Calculated properties

DFT-r2SCAN gives ThTi2N4 (R-3m) a density of 6.76 g cm⁻³, a formation energy with respect to competing phases of 77 meV per atom and a cohesive energy (E_coh) of 6.60 eV/atom.
DFT-r2SCAN gives KBeSb (P-6m2) a density of 3.39 g cm⁻³, a formation energy with respect to competing phases of 28 meV per atom and a cohesive energy (E_coh) of 2.76 eV/atom.
DFT-PBEsol predicts that Ta2Ni9Zn (I4/mmm) has a density of 11.45 g cm⁻³ and a DOS at EF of 0.46 per eV per atom.
DFT-r2SCAN predicts that CuMnO(PO4) (C2/c) has a density of 4.38 g cm⁻³, a formation energy with respect to competing phases of 20 meV per atom and a cohesive energy (E_coh) of 4.99 eV/atom.
DFT-r2SCAN predicts that KGa(CO3)2 (R-3) has a density of 3.20 g cm⁻³, a formation energy with respect to competing phases of -60 meV per atom and a cohesive energy (E_coh) of 5.37 eV/atom.
DFT-r2SCAN predicts that Cr2BeB2 (Immm) has a density of 5.53 g cm⁻³, a formation energy with respect to competing phases of 33 meV per atom, a cohesive energy (E_coh) of 4.95 eV/atom and a DOS at EF of 0.54 per eV per atom.
DFT-PBE gives InBF4 (I41/a) a density of 3.39 g cm⁻³, a formation energy with respect to competing phases of 9 meV per atom and a cohesive energy (E_coh) of 4.75 eV/atom.
r2SCAN+U+rVV10 gives MnBr2 (Cmcm) a density of 4.27 g cm⁻³. As measured, MnBr2 (P-3m1) has a density of 4.38 g/cm³ (given as specific gravity).
DFT-PBE gives LiLuAs (P4/nmm) a density of 7.55 g cm⁻³, a cohesive energy (E_coh) of 3.85 eV/atom and a DOS at EF of 0.75 per eV per atom.
DFT-r2SCAN gives Na2Au (I4/mcm) a density of 5.39 g cm⁻³, a formation energy with respect to competing phases of -13 meV per atom, a cohesive energy (E_coh) of 2.14 eV/atom and a DOS at EF of 0.29 per eV per atom.
DFT-r2SCAN gives Li2ZnGe3 (P3m1) a density of 4.83 g cm⁻³, a formation energy with respect to competing phases of 38 meV per atom, a cohesive energy (E_coh) of 2.93 eV/atom and a DOS at EF of 0.16 per eV per atom.
r2SCAN+U predicts that AgVF7 (C2) has a density of 3.70 g cm⁻³ and a formation energy with respect to competing phases of 8 meV per atom.